First-principles data

m-ZrO2, nearest-neighbor Ge_Zr–Y_Zr pair
functional: HSE06 hybrid DFT
remark: shallow levels aren't counted
lowest stable charge: -3 e

alpha-Al2O3 (space group R-3c), N_O
functional: HSE06 hybrid DFT
remark: shallow levels aren't counted
lowest stable charge: -1 e

α-quartz SiO2 (space group P3_221), nearest-neighbor B_Si–Hf_Si pair
functional: HSE06 hybrid DFT
remark: shallow levels aren't counted
lowest stable charge: -1 e

monoclinic HfO2, nearest-neighbor Ba_Hf–Zr_Hf pair
functional: HSE06 hybrid DFT
remark: shallow levels aren't counted
lowest stable charge: -2 e

ordered Hf0.5Zr0.5O2 (space group Pc), nearest-neighbor Ga_Hf–Ti_Hf pair, atomically ordered alloy
functional: HSE06 hybrid DFT
remark: some electrons of Ga_Hf–Ti_Hf(-4) may be the host's own; the host may rearrange around Ga_Hf–Ti_Hf(-4); shallow levels aren't counted
lowest stable charge: -4 e

h-BN (space group P63/mmc), Mg on B's site next to a vacancy of B
functional: HSE06 hybrid DFT
remark: Mg_B–v_B(-4) may not be converged; Mg_B–v_B can rearrange into a lower defect; shallow levels aren't counted
lowest stable charge: -4 e

wurtzite AlN (space group P63mc), S on N's site next to interstitial N
functional: HSE06 hybrid DFT
remark: the host may rearrange around S_N–N_i(-2); shallow levels aren't counted
lowest stable charge: -2 e

hafnon (HfSiO4), nearest-neighbor F_O–P_Si pair
functional: HSE06 hybrid DFT
remark: some electrons of F_O–P_Si(-6) may be the host's own; F_O–P_Si(-6) may not be converged; the host may rearrange around F_O–P_Si(-6); shallow levels aren't counted
lowest stable charge: -6 e